B adatom on the Al-terminated NiAl(100) surface, B areal density 1.5 nm⁻², minimum-energy site / rev-vdW-DF2 / vertical position of B above the clean surface's outermost atoms: 0.81 Å / B–Al nearest-neighbour distance: 2.11 Å / B–Ni nearest-neighbour distance: 2.38 Å / partial charge on B from Bader analysis: -2.50 e